Simulation summary

| Formula | Space group | System | Theory | Remark | Result |
|---|---|---|---|---|---|
| Mn4AlSnC2 | P-6m2 | (11-20) face, 4.4 Å thick film | r2SCAN meta-GGA | not the ground state | density of states within about 0.2 eV of the Fermi level 0.408 states/eV per atom; spin polarisation near the Fermi level -17.42 %; largest spin moment on one atom 3.182 μB |
| Ti2V2GeSi | P4mm | Zr substituting for V, 1 in 8 | HSE12s | - | density of states within about 0.4 eV of the Fermi level 0.498 states/eV per atom |
| LaCuO3 | Pbcm | - | SevenNet-0 (machine-learned potential) | without LO-TO splitting | top optical phonon 601 cm⁻¹ |
| Ba3Hf2ZrO9 | P-3m1 | Nb_Hf center, on 1 of 6 sublattice sites | HSE06 hybrid DFT | doubtful: it includes the strain energy of another functional's geometry | substitution energy 3.38 eV |
| In2Sb4Te9 | Cm | isolated sheet, 1-layer | rev-vdW-DF2 | - | computed smallest direct gap 0.612 eV |
| AlSCl | - | isolated sheet | GGA-PBEsol | doubtful | electron affinity 4.32 eV |
| Y2Ga3Al3 | R-3m | (10-11) face, 10.4 Å thick film | GGA-PBEsol | - | surface energy 1.13 J/m² |
| Ti2Nb | I4/mmm | (0 0 1) face, 13.1 Å thick film | HISS | - | work function 3.34 eV |